* α-Al2O3 (space group R-3c), Si-Si pair (Si_Al–Si_Al), charge -2, C3 symmetry, local vibrational mode: the 2nd highest of 2: r2SCAN (remark: its lab check passed, but had no case like this; may lie within the host's longitudinal optical band) vibrational frequency in the harmonic approximation 925 cm-1, harmonic wavenumber for ²⁸Si → ³⁰Si isotopic substitution at the Si atom of the defect 920 cm-1
* NbSi2 (space group P6222), diffusion of interstitial Sb: r2SCAN magnetic moment of the antimony atom in the minimum-energy configuration 0 μ_B, defect relaxation volume in the ground state 26.3 Å³, shortest Sb-Nb distance in the lowest-energy state 2.70 angstrom, shortest Sb-Si distance in the lowest-energy state 2.71 angstrom
* amorphous InGaO_x (In/Ga = 2/1), In atom (bonded to 6 O; 3.41 Å from the defect) at interstitial H (charge +1; as a hydroxyl; nearest metals In at 2.5 Å, In at 2.6 Å, In at 2.7 Å, In at 2.7 Å and Ga at 3.2 Å): HSE06 on r²SCAN geometries (remark: such values missed their lab check, which had only other elements; a learned potential made the glass) C_Q(¹¹⁵In) 325 MHz
* NiCl2(10-14) with one added NiCl2 unit, reaction Ni(THF)* + THF(g) → Ni(THF)2* at the added Ni atom (originally bonded to 4 Cl), 1.44 nm² cell: rev-vdW-DF2//r²SCAN+rVV10 (remark: not checked against measurements) reaction energy of the ligand's uptake -1.03 eV
* pristine Re(0001), ordered monolayer of the carboxylic acid C7H6O2 (R-COOH → RCOO* + ½ H2, R = phenyl), surface density 4.36 molecules per nm², 2 in each cell: rev-vdW-DF2 (remark: this kind of calculation missed its lab check; a ring has leant over, and binds through its carbons) monolayer height, measured from the uncoated surface's highest atom to the molecules' highest atom with H omitted 5.4 angstrom
* a-In–Ga–Zn–O with cation ratio In:Ga:Zn = 3:2:1, In atom (bonded to 5 O and 1 H; to 6 O without the defect; 2.02 Å from the defect) at an O vacancy holding one H (charge +1; as H on metal; the missing O was bonded to 1 In, 2 Ga and 1 Zn; nearest metals Ga at 1.9 Å, In at 2.4 Å, Zn at 2.5 Å, Ga at 2.6 Å and Ga at 3.5 Å): r2SCAN (remark: not checked against measurements; a learned potential made the glass; without the cell's charged background, about 0.2 eV higher per unit of positive charge; with the core hole its sign may differ) initial-state chemical shift of the In 1s binding energy from its mean in the defect-free film 0.36 eV, initial-state contribution to the In 1s binding energy shift, referenced to the same atom with no defect present 0.27 eV
* InGaZnO4 (space group P2/m), Hf-Zn pair (Hf_In–Zn_Ga), Ga and Zn ordered in rows, charge +1, spin 1/2, on the In site with 6 O at a mean 2.19 Å, about Cs symmetry, nucleus: O with 1 Ga at 1.95 Å and 3 In at 2.18 to 2.25 Å, 2.69 Å from the atom with the most spin: HSE06 isotropic hyperfine interaction with the oxygen-17 nucleus -3.29 MHz, ¹⁷O anisotropic hfi parameter (A∥ − a)/2 -6.29 MHz, nuclear quadrupole coupling constant of ¹⁷O -1.67 MHz, asymmetry parameter of the electric-field-gradient (EFG) tensor 0.50, N↑ − N↓ in the atom's Voronoi cell 0.033 electrons, s-orbital spin population in the atom's PAW sphere 0.001 electrons
* OH/H-terminated AlN(10-10) (one OH on each top-layer Al, one H on each top-layer N), surface O atom (bonded to Al, and to Si of the adsorbate; level with the adsorbate-free surface's top heavy atom) beside the adsorbed product of the step O-H* + Si2Cl6 → O-Si(SiCl3)Cl2* + HCl (SiCl3 = trichlorosilyl), adsorbed at a surface density of 1.08 × 10¹⁴ per cm²: r²SCAN ΔSCF on r²SCAN+rVV10 geometries (remark: its lab check passed, but had no case like this; the surface is metastable, as it has a lower form; the product may have lower forms) O 1s binding energy (referenced to the vacuum level of the adsorbate-free surface, calibrated to one measured line) 536.41 eV
* 2H-WSe2 (space group P63/mmc), vacancy of W, net spin 2 μB at charge -2 and 1 μB at charge -3: HISS (remark: the spin is unsure; an unsure charge correction; such values missed their lab check) reorganisation energy λ for q = -2, starting at the q = -3 equilibrium geometry 0.03 eV, mean number of phonons emitted (Huang–Rhys factor) on relaxing in charge state -2 from the charge -3 geometry 2.9, 1D effective phonon energy ħΩ, charge -2, -2/-3 CCD 12 meV, reorganisation energy λ for q = -3, starting at the q = -2 equilibrium geometry 0.07 eV, mean number of phonons emitted (Huang–Rhys factor) on relaxing in charge state -3 from the charge -2 geometry 6.0, 1D effective phonon energy ħΩ, charge -3, -2/-3 CCD 11 meV
* magnesium adatom on platinum (100): RPBE (remark: the same calculation in r2SCAN+rVV10 missed its lab check on metal adatoms) atomic adsorption energy with respect to the isolated atom (negative means binding) -3.250 eV
* zero-bias junction of w-Ga0.67Sc0.33N(0001) with Ru-terminated RuAl(001) on both sides, 8 cation planes thick, ordered alloy with zigzag chains of the rarer cation, CsCl-type RuAl strained to fit the film, single domain: r²SCAN+rVV10 (remark: the same calculation in HSE06 missed its lab check; an interface reacted) electron injection barrier at the electrode from which the polarization points away 1.74 eV, Schottky barrier for electrons Φ_Bn (P toward the contact) 1.18 eV, hole Schottky barrier height with polarization pointing away from the interface 1.73 eV, hole injection barrier at the electrode to which the polarization points 2.29 eV
* unsupported (0001)-oriented slab of 4 cation layers from the P-3m1 hexagonal polymorph of La2O3, indexing cell 3.9 × 3.9 × 6.1 Å, surface cell 2×2, NH3 coverage per face: 1 per 53 Å²: one-shot HSE06 on r²SCAN+rVV10 orbitals and geometries (remark: this method missed its lab check; sensitive to the arrangement of H; the k-mesh can miss a band edge) ionization energy from the bulk VBM averaged over both surfaces 5.29 eV
* Os + Ir system (two neutral atoms in free space), for the lowest-energy unrestricted determinant found: scalar-relativistic r²SCAN N↑ − N↓ at 1.6 Å separation 1, N↑ − N↓ at 1.8 Å separation 3, N↑ − N↓ at 2 Å separation 5
* bare (10-10) face of GaN, surface Ga atom (bonded to 3 N, and to O of the adsorbate; level with the adsorbate-free surface's top heavy atom) beside intact adsorbed acetylacetone (enol), adsorbed at a surface density of 1.01 × 10¹⁴ per cm²: r²SCAN ΔSCF on r²SCAN+rVV10 geometries (remark: its lab check passed, but had no case like this; at best metastable, as a reacted form is lower) Ga 2p3/2 CLS relative to the substrate component 0.29 eV, Ga 2p3/2 core-level shift excluding final-state screening, relative to the same line of the substrate 0.02 eV, Ga 2p3/2 final-state shift vs. the substrate line 0.27 eV
* additional B atom in a-Ti35Si22N43, in one cell, at the highest saddle of the easiest endless path, with nearby atoms N 1.90, Si 1.96, Ti 2.03, Si 2.09, Ti 2.16, Ti 2.24 Å away, without zero-point energy: r2SCAN (remark: not checked against measurements; a most stable site has a host atom moved to another place, and a lower one may have been missed; for H in metallic glasses such barriers are mostly above the measured ones; a learned potential made the glass) diffusion energy barrier 2.51 eV
* missing oxygen atom with 2 added hydrogen atoms near the Ge(001)/GeO2 interface, d_int = 0.4 Å (in a-GeO2, from interface #1): r2SCAN (remark: one site in one model; not checked against measurements) passivation energy E_pass vs. molecular H2 (E_F = E_v + E_g/2 of Ge, exothermic if negative) -0.69 eV
* a-In–Ga–Zn–O with cation ratio In:Ga:Zn = 5:1:6, O atom (bonded to 2 In and 2 Zn; 3.62 Å from the defect) at two interstitial H from a split H2 (charge 0; as one H on metal and a hydroxyl; the metals nearest to either H are Zn at 1.7 Å, Zn at 1.8 Å, In at 2.7 Å, Zn at 2.7 Å and Zn at 2.7 Å): r2SCAN (remark: not checked against measurements; a learned potential made the glass; with the core hole its sign may differ) initial-state chemical shift of the O 1s binding energy from its mean in the defect-free film 0.06 eV, initial-state contribution to the O 1s binding energy shift, referenced to the same atom with no defect present 0.25 eV
* adsorbed CC(O)CHC(CF2)O → adsorbed CCCHC(CF2)O + adsorbed O on θ-CuAl2(101) with Al/Cu termination: harmonic transition-state theory on RPBE//rev-vdW-DF2 log10(k_1/s⁻¹), forward step, T = 200 °C 6.7, log10(k_1/s⁻¹), forward step, T = 300 °C 8.0, log10(k_1/s⁻¹), forward step, T = 400 °C 8.9, 300 °C reverse rate constant per site at unit coverages, log10(k/s⁻¹) -1.1
* clean monoclinic ZrO2(-111), ordered monolayer of the thiol C11H25NS (R-SH → RS* + H*, R = 11-aminoundecyl, H* on a surface anion): BEEF-vdW on rev-vdW-DF2 geometries (remark: this kind of calculation missed its lab check; at one density or more, protons moved, so the layer isn't quite the equation's product) surface coverage giving the lowest energy per molecule, out of 2.25 and 4.51 2.25 molecules/nm²
* amorphous Ga-Zn oxide (Ga:Zn = 5:1), O atom (bonded to 3 Ga; 3.38 Å from the defect) at an O vacancy with one H 2.2 Å away (charge -1; as H on metal; the missing O was bonded to 2 Ga and 1 Zn; the metals nearest to the vacant site are Ga at 1.6 Å, Ga at 1.7 Å, Zn at 2.4 Å, Ga at 3.0 Å and Ga at 3.1 Å): r2SCAN (remark: such values missed their lab check; a learned potential made the glass; metals trap two of the electrons) ¹⁷O quadrupolar coupling constant C_Q 4.90 MHz, EFG tensor asymmetry 0.76
* rhombohedral BaTiO3 (space group R3m), K on Ba's site, in the growth that favours it most, with chemical potentials relative to the elements of -2.27 eV for K and -5.62 eV for Ba: r²SCAN with HSE06 band edges (remark: not checked against measurements) formation energy in the +1 charge state with the Fermi level at the valence band maximum 1.11 eV, formation energy in the -1 charge state with the Fermi level at the valence band maximum 2.12 eV, formation energy with the Fermi level at midgap 0.14 eV
* α-cristobalite SiO2(101) slab with 4.9 single Si–OH groups per square nanometer of surface, reaction O-SiH(NMe2)2* + MeOH → O-SiH(NMe2)(OMe)* + HNMe2 (co-reactant's ligand exchange; following O-H* + SiH(NMe2)3 → O-SiH(NMe2)2* + HNMe2; the grafted Si is bonded to one O of the surface), simulation cell of area 1.63 nm²: RPBE//r²SCAN+rVV10 (remark: r2SCAN+rVV10 missed its lab check on barriers) activation energy E_a measured from the adsorbed state 1.00 eV, ΔE_TS (vs. separated reactants) 0.74 eV, transition-state energy relative to the adsorbed products 1.22 eV
* cubic AlAs, O-O pair (O_As–O_As), charge +2, C2v symmetry, local vibrational mode: the 8th highest of 10 found about its light atoms, in a phonon gap: r2SCAN (remark: further local modes may be missing) kinetic energy fraction of the mode localized on an As atom near the defect 0.02
* fluorinated (001) surface of monoclinic HfO2 with a bridging F coverage of 7.6 nm⁻², surface Hf atom (bonded to 4 O and 2 F, and to O of the adsorbate; 1.1 Å below the adsorbate-free surface's top heavy atom) beside intact adsorbed O3, adsorbed at a surface density of 0.95 × 10¹⁴ per cm²: r²SCAN+rVV10 (remark: one of several forms of this termination; the surface is metastable, as it has a lower form) min. Hf-O bond distance 1.94 angstrom, distance from Hf to its farthest bonded O neighbor 2.20 angstrom, min. Hf-F bond distance 2.09 angstrom, distance from Hf to its farthest bonded F neighbor 2.14 angstrom, Hf–O bond length to the adsorbate 2.40 angstrom